With r²SCAN on HSE06 geometries, we obtain for the S_N–V_Ga pair in wurtzite GaN (charge +1, spin 3/2, about C3v symmetry, nucleus: Ga with 4 N at 1.94 to 1.98 Å, 4.95 Å from the atom with the most spin) (remark: the ground state is unsure; the isotropic part lacks core polarization; in a test radical the isotropic part was over 25% off the all-electron value) a ⁶⁹Ga isotropic hyperfine coupling of -3.00 MHz and a ⁶⁹Ga anisotropic hyperfine parameter b (A∥ = a + 2b) of 0.18 MHz.